Computed values

Q: What does WC give for the (10-10) surface of RhGe4 (space group P3121) (14.3 Å film)?
A: The D(E) averaged from about 0.2 eV below to about 0.2 eV above E_F is 0.326 states/eV per atom.

Task: estimate the DFT (PBEsol) result for tetragonal Zn2Au5CuY8 (space group I4/mmm, tetragonal).
Answer: calculated band gap 0.00 eV

Q: What does DFT (r2SCAN) give for neutral interstitial N (N(i)) in trigonal Co8MoNb3 (space group P3m1, trigonal) (36-atom cell, from the pure elements)?
A: The ΔE_f is -0.08 eV.

Q: What does SevenNet-l3i5 (machine-learned potential) give for Cd2HgS2Te (space group I-4m2)?
A: The elastic tensor component C44 is 18.28 GPa, the Voigt-Reuss-Hill Poisson ratio ν_VRH is 0.365, the aggregate compressional wave velocity V_P is 3.272 km s⁻¹, the polycrystalline shear wave velocity is 1.509 km s⁻¹ and the Debye temperature Θ_D from the average sound velocity is 163.6 K.

Task: estimate the DFT (r2SCAN) result for rhombohedral Co2RuLa (space group R3m, rhombohedral).
Answer: D(E) averaged from about 0.4 eV below to about 0.4 eV above E_F 0.807 states/eV per atom, spin polarisation in the vicinity of the Fermi level -28.32 % and maximum local spin moment 1.469 μB

Q: What does DFT (PBEsol) give for a neutral missing Ti atom (v(Ti)) (next to 12 Ti) in tetragonal CuTi3 (space group P4/mmm, tetragonal) (32-atom cell) (remark: doubtful: the average over energy may be far from the value at the Fermi level itself, and can even change the other way)?
A: The D(E) averaged from about 0.4 eV below to about 0.4 eV above E_F is 1.126 states/eV per atom.

Task: estimate the SevenNet-0 (machine-learned potential) result for neutral antisite P on the Ti sublattice (P(Ti)) in orthorhombic IrTiP (space group Pnma, orthorhombic) (24-atom cell, from the pure elements).
Answer: ΔE_f 2.49 eV

Q: What does PET-OMAD-S (machine-learned potential) give for orthorhombic AlW2Ge3 (space group Amm2, orthorhombic)?
A: The K_0 is 179 GPa.

Task: estimate the rev-vdW-DF2 result for orthorhombic PtLaSiGe (space group Amm2, orthorhombic) (remark: doubtful: it includes the strain energy of another functional's geometry).
Answer: ΔE_mix vs. Cmcm LaPtGe2 and Cmcm LaPtSi2 12.86 meV atom⁻¹

Q: What does SG4 give for a neutral missing Ta atom (v(Ta)) (site 1 of 4) in cubic RuTa15 (space group Pm-3m, cubic) (32-atom cell, Ru-rich) (remark: doubtful: it includes the strain energy of another functional's geometry)?
A: The ΔE_f is 3.87 eV.

Q: What does HISS give for Ga on the Zn site (Ga(Zn)) in tetragonal ZnRhIrTa (space group I-4m2, tetragonal) (12.5% Ga)?
A: The D(E) averaged from about 0.4 eV below to about 0.4 eV above E_F is 0.213 states/eV per atom.

Q: What does DFT (LDA) give for a neutral P vacancy (site 1 of 2) in Al5P2Sb3 (space group R3m) (70-atom cell, from the pure elements) (remark: doubtful: it includes the strain energy of another functional's geometry)?
A: The ΔE_f is 3.43 eV.

Q: What does DFT (LDA) give for a neutral Sc-on-Ni antisite in ScCo2NiC (space group P4/mmm) (30-atom cell, from the pure elements) (remark: doubtful: it includes the strain energy of another functional's geometry)?
A: The ΔE_f is -0.05 eV.

Q: What does DFT (r2SCAN) give for the (001) facet of orthorhombic Pt2FeV (space group Pmmn, orthorhombic) (9.4 Å film) (remark: doubtful)?
A: The average nearest-neighbor distance ⟨d_NN⟩ is 2.637 angstrom, the film thickness t from the outermost nuclear positions is 7.633 angstrom and the closest atom–atom distance is 2.609 angstrom.

Task: estimate the HISS result for the (110) facet of orthorhombic HfO2 (space group Pca21, orthorhombic) (7.2 Å film).
Answer: VBM depth below vacuum 7.35 eV

Task: estimate the DFT (r2SCAN) result for monoclinic Sc3SiTe2 (space group C2/m, monoclinic).
Answer: D(E) averaged from about 0.4 eV below to about 0.4 eV above E_F 0.415 states/eV per atom

Q: What does DFT (PBEsol) give for HgZn3S3Se (space group R3m)?
A: The elastic tensor component C13 is 45.79 GPa, the elastic tensor component C33 is 128.8 GPa, the elastic tensor component C44 is 23.32 GPa, the Voigt-Reuss-Hill Poisson ratio ν_VRH is 0.330, the aggregate compressional wave velocity V_P is 4.340 km s⁻¹ and the polycrystalline shear wave velocity is 2.185 km s⁻¹.

Task: estimate the DFT (r2SCAN) result for Al on the In site (Al(In)) in trigonal InPd3Hf2 (space group P-3m1, trigonal) (1 in 6).
Answer: lattice constant a 4.609 angstrom, c-axis length 11.54 angstrom, ⟨d_NN⟩ (dopant site, 14-fold coordination) 2.951 angstrom and lattice volume change on a per-atom basis -1.198 %

Q: What does DFT (r2SCAN) give for a film with its surfaces parallel to the (101) planes of In3Sr2Ba (about 8 Å thick ({310} on the underlying cubic axes), with Tl for the outermost In)?
A: The D(E) averaged from about 0.2 eV below to about 0.2 eV above E_F is 0.637 states/eV per atom.

Q: What does DFT (r2SCAN) give for a neutral Te vacancy (site 2 of 2) in Zr2Te (space group C2/m) (36-atom cell, Zr-rich)?
A: The ΔE_f is 1.45 eV.

Task: estimate the DFT (r2SCAN) result for the (001) facet of orthorhombic Ag3AuMg (space group Cmcm, orthorhombic) (8.1 Å film).
Answer: workfunction 4.13 eV

Q: What does hybrid DFT (HSE06) give for the (10-10) surface of V3Mo2Cr4 (space group P-3m1) (10.8 Å film)?
A: The calculated band gap is 0.00 eV.

Task: estimate the HSE12 result for a freestanding sheet of monoclinic RhInF6 (space group C2/m, monoclinic) (3 layers).
Answer: electron band mass 1.47 m_0

Task: estimate the MS0 result for a neutral Li-on-Sb antisite in NaLi2Sb (space group Fm-3m) (32-atom cell, from the pure elements).
Answer: ΔE_f 3.79 eV